Crystal	Case	Functional	Remark	¹¹⁵In quadrupole coupling C_Q (eQV_zz/h) [MHz]	Asymmetry η_Q of the quadrupole coupling tensor
a-In-Zn-O (cation ratio In:Zn = 2:1)	In atom (bonded to 5 O; to 6 O without the defect; 1.80 Å from the defect) at an O vacancy with one H 3.7 Å away (charge -1; as H on metal; the missing O was bonded to 1 In and 2 Zn; the metals nearest to the vacant site are Zn at 1.7 Å, In at 1.8 Å, Zn at 1.8 Å, Zn at 3.0 Å and In at 3.4 Å)	r²SCAN	such values missed their lab check, which had only other elements; a learned potential made the glass; it may ionize in a larger cell; metals trap two of the electrons, and in HSE06 such forms are almost never as stable as charge +1	181	0.75
amorphous InGaZnO_x (In/Ga/Zn molar ratio 2/3/1)	In atom (with a share of the trapped electrons; neighbours O at 2.16, 2.21 and 2.33 Å; H at 1.91 Å; nearest metal Ga at 2.55 Å; 1.74 Å from the defect) at an O vacancy holding one H (charge -1; as H on metal; the missing O was bonded to 2 In, 1 Ga and 1 Zn; nearest metals In at 1.7 Å, Zn at 2.2 Å, Ga at 2.3 Å, In at 3.1 Å and Ga at 3.4 Å)	HSE06 on r2SCAN geometries	such values missed their lab check, which had only other elements; a learned potential made the glass; it may ionize in a larger cell; metals trap two of the electrons, and in HSE06 such forms are almost never as stable as charge +1	191	0.45
amorphous InGaZnO_x (In/Ga/Zn molar ratio 3/1/1)	In atom (bonded to 6 O at 2.11 to 2.30 Å), pristine structure from quench run 7	r²SCAN	such values missed their lab check, which had only other elements; a learned potential made the glass	185	0.65
amorphous InGaZnO_x (In/Ga/Zn molar ratio 10/1/1)	In atom (bonded to 6 O at 2.09 to 2.31 Å) (the higher in coupling of 2 such), pristine structure from quench run 5	r²SCAN	such values missed their lab check, which had only other elements; a learned potential made the glass	208	0.86